DFT results

crystal, space group, system, functional, ionization potential (IP) [eV]
ZrSnSe4, No. 36, "2D slab, 1L nanosheet", HSE12s, 5.44
SrCoO6At, P312, "(11-20) surface, 5.2 Å film", SCAN, 5.97
Pb2Bi2S5, No. 164, "2D slab, 1L nanosheet", hybrid DFT (HSE06), 6.53
Sr4SbBr5, No. 12, "(010)-oriented surface, d_slab = 4.6 Å", DFT (r2SCAN), 4.28
BiAlO3, No. 62, "(100)-oriented surface, d_slab = 10.8 Å", hybrid DFT (HSE06), 6.20
cobalt trichloride, -, 2D slab, DFT (r2SCAN), 7.10
perovskite LuGaO3, -, "(001)-oriented surface, d_slab = 10.3 Å", r2SCAN+rVV10, 6.52
RbSrCl2Br, No. 127, "(101)-oriented surface, d_slab = 9.4 Å", hybrid DFT (HSE06), 7.47
In5PAs3Sb, No. 44, "(100)-oriented surface, d_slab = 8.7 Å", hybrid DFT (HSE06), 5.07
BeZnSe2, Pmc21, "(010) surface, 19.8 Å film", TASK, 5.94
ZnPS3, No. 148, "2D slab, 2 ML", rev-vdW-DF2, 6.22
HfSnS3Se, No. 44, "(110)-oriented surface, d_slab = 10.4 Å", DFT-PBEsol, 6.05